DFT results

Task: estimate the HISS result for interstitial H near the interface of SiO2 on the polar faces of Al0.25Ga0.75N (2.4 Å into the amorphous SiO2 from interface 1, the metal face, (0001), of Al0.25Ga0.75N against SiO2, bonded to 1 O at charge +1, bonded to 1 Al + 1 Si at charge -1) (remark: one site in one model; a metastable level in HSE06; the H stays a proton, with its electrons on the stack's own atoms; the same calculation in HSE06 missed its lab check).
Answer: transition level above valence band of Al0.25Ga0.75N (+1/0) 4.35 eV